DFT results

[optB86b-vdW] a 5-layer stack of BN in Ab Bc Ab Ba Cb stacking, sites lettered from the bottom, anions in capitals (remark: not checked against measurements; this method probably binds layers somewhat too strongly): interlayer adhesion energy per interface = 25.48 meV/Å²
[optB86b-vdW] bilayer of PtSSe (S-Pt-Se from the bottom) sliding from AbC AcB to AbC BaC stacking, site order: bottom to top, uppercase = anion (remark: not checked against measurements; sensitive to the choice of valence shells): interlayer binding energy density in AbC BaC stacking = 24.88 meV/Å², interlayer sliding barrier, starting from the AbC BaC stacking = 33.39 meV per unit cell, sliding energy barrier per unit area, starting from AbC BaC stacking = 2.935 meV/Å², interlayer sliding barrier, starting from the AbC AcB stacking = 21.99 meV per unit cell, maximum interlayer shear stress for sliding out of AbC BaC stacking = 675 MPa
[optB86b-vdW] a 4-layer stack of MoSe2 in AbA CaC AcA CbC stacking, sites lettered from the bottom, anions in capitals (remark: not checked against measurements; sensitive to the choice of valence shells): interlayer adhesion energy per interface = 25.09 meV/Å²
[DFT-LDA] a bilayer of ZrSSe (S-Zr-Se from the bottom) on SnSe2 sliding from AbC AcB to AbC BaC stacking, sites lettered from the bottom, anions in capitals, strained to a common lattice (remark: not checked against measurements; the LDA lacks long-range dispersion): interlayer binding energy density in AbC BaC stacking = 12.07 meV/Å²
[optB86b-vdW] heterostructure of monolayer GaS on polar monolayer α-In₂Se₃, 2×2/√3×√3 interface, twist θ = 30°, polar sheet strained to commensurability, its P toward GaS, contact on its CN = 4 side (remark: not checked against measurements; sensitive to the choice of valence shells): interlayer BE = 15.24 meV/Å², d_int (distance between the layers' facing atomic planes) = 3.380 Å
[rev-vdW-DF2] 6-layer MoS₂ with AbA BcB AbA BcB CaC BcB stacking, site order: bottom to top, uppercase = anion (remark: not checked against measurements; this method probably binds layers somewhat too strongly): interlayer adhesion energy per interface = 22.66 meV/Å²
[optB86b-vdW] a 5-layer stack of WS2 in AbA BcB AbA BaB AcA stacking, sites lettered from the bottom, anions in capitals (remark: not checked against measurements; this method probably binds layers somewhat too strongly): interlayer adhesion energy per interface = 25.18 meV/Å²